First-principles data

Within r2SCAN+rVV10, Fr<sub>4</sub>RaSr<sub>2</sub>CaBi<sub>4</sub> in Pmn2<sub>1</sub> is found to have a calculated least direct gap of 1.01 eV.
Within isotropic Eliashberg theory in r2SCAN, Ni<sub>2</sub>RhIn<sub>3</sub> in Cmmm is found to have a superconducting temperature by isotropic Eliashberg theory in r2SCAN of 0.0 K.
La<sub>4</sub>SbO<sub>4</sub>I in Cmmm was studied in r2SCAN+D4, where its bulk modulus equals 69 GPa.
ScNiZn3Bi4 in P1 was studied in r2SCAN+rVV10, where its volume equals 23 Å³/atom.
Within DFT-r2SCAN, ScHfSi in P4/nmm is found to have a formation energy of -0.6 eV/atom.
CaNiScO<sub>4</sub> in P2<sub>1</sub>/c was studied in r2SCAN+U, where its largest atomic moment equals 1.05 μB, its magnetisation equals 0.00 T and its lead of parallel spins over the best other order equals -7 meV per magnetic atom.
MnPdPt in P4/mmm was studied in DFT-r2SCAN, where its volume equals 15 Å³/atom.
Sr<sub>2</sub>LaScO<sub>5</sub> in Ccce (spin polarization neglected) was studied in DFT-r2SCAN, where its calculated least direct gap equals 4.02 eV.
ZrNb3Mn4Sb4 in P-43m was studied in DFT-PBEsol, where its shear modulus equals 69 GPa and its Young's modulus equals 178 GPa.
Within DFT-r2SCAN, Co<sub>3</sub>Ni<sub>4</sub>Pt in Amm2 is found to have a largest atomic moment of 2.11 μB, a magnetisation of 1.21 T, a size of the spin polarisation at Fermi level of 66 % and a lead of parallel spins over the best other order of 91 meV per magnetic atom.
Within DFT-r2SCAN, Hf<sub>2</sub>MnZn<sub>3</sub> in P6<sub>3</sub>/mmc is found to have a largest atomic moment of 3.52 μB, a magnetisation of 0.17 T, a size of the spin polarisation at Fermi level of 7 % and a lead of parallel spins over the best other order of 165.5 meV per magnetic atom.
Ti<sub>5</sub>CrIn<sub>2</sub> in I4/mcm was studied in DFT-r2SCAN, where its shear modulus equals 47 GPa and its Young's modulus equals 122 GPa.
The (100) surface of AuInSe<sub>2</sub> in P4<sub>2</sub>/m was studied in DFT-r2SCAN (remark: may be polar), where its surface energy equals 0.5 J/m2.
Pr<sub>2</sub>RhPt<sub>3</sub> in P6<sub>3</sub>/mmc was studied in DFT-r2SCAN, where its formation energy equals -1.0 eV/atom.
Within r2SCAN+U, YCu6O8 in Fm-3m is found to have a largest atomic moment of 0.60 μB, a magnetisation of 0.06 T, a size of the spin polarisation at Fermi level of 49 % and a lead of parallel spins over the best other order of -29 meV per magnetic atom.
AlTiN in P6<sub>3</sub>/mmc was studied in DFT-r2SCAN, where its volume equals 11 Å³/atom.
Within DFT-r2SCAN, Cu2HfO3 in P21/c is found to have a formation energy of -2.1 eV/atom.
AlCr<sub>3</sub>Te<sub>6</sub> in P-31m was studied in DFT-r2SCAN, where its shear modulus equals 25 GPa and its Young's modulus equals 63 GPa.
Cu<sub>2</sub>ZnMn(AsO<sub>4</sub>)<sub>2</sub> in P-1 was studied in r2SCAN+U, where its net magnetic moment equals 0.0 μB/atom.
Within r2SCAN+rVV10, Ni<sub>2</sub>N<sub>3</sub>O<sub>3</sub>F<sub>7</sub> in P1 is found to have a formation energy of -1.2 eV/atom.
Sb<sub>2</sub>SiTe<sub>4</sub> in R-3m was studied in rev-vdW-DF2, where its density equals 6.10 g/cm³ and its energy above competing phases equals 72 meV/atom.
Sn<sub>2</sub>VO<sub>5</sub> in Cc was studied in r2SCAN+U+rVV10 (remark: the magnetic order is undecided), where its largest atomic moment equals 2.08 μB, its magnetisation equals 0.36 T, its size of the spin polarisation at Fermi level equals 91 % and its lead of parallel spins over the best other order equals 3 meV per magnetic atom.
BeCN<sub>2</sub> in Cmc2<sub>1</sub> was studied in DFT-r2SCAN, where its volume equals 8 Å³/atom.
Within r2SCAN+rVV10, Sc(AsF<sub>6</sub>)F<sub>2</sub> in P2<sub>1</sub>/c is found to have a formation energy of -3.1 eV/atom.
Within r2SCAN+rVV10, Pb<sub>3</sub>ZrO<sub>5</sub> in P4/nmm is found to have a net magnetic moment of 0.0 μB/atom.
Within DFT-r2SCAN, GaZrO<sub>4</sub> in P-1 is found to have a density of 5.25 g/cm³, an energy above competing phases of 82 meV/atom and a cohesive energy of 5.98 eV/atom.
NiGe3 in P-1 was studied in DFT-r2SCAN, where its volume equals 18 Å³/atom.
Cu<sub>3</sub>PdSbSe<sub>5</sub> in P3m1 was studied in r2SCAN+rVV10, where its density equals 6.48 g/cm³, its energy above competing phases equals 105 meV/atom, its cohesive energy equals 3.48 eV/atom and its states at Fermi level equals 0.59 per eV per atom.
Within DFT-r2SCAN, CoAgSnGe2 in I4/mmm is found to have a formation energy of 0.2 eV/atom.
CoNiPd<sub>2</sub> in Fm-3m was studied in DFT-r2SCAN, where its formation energy equals 0.0 eV/atom.
AlSbO<sub>3</sub> in Pcca was studied in r2SCAN+rVV10, where its formation energy equals -2.3 eV/atom.
Within r2SCAN+U, Fe<sub>2</sub>Ga<sub>2</sub>VO<sub>8</sub> in C2/m is found to have a density of 4.88 g/cm³ and an energy above competing phases of 24 meV/atom.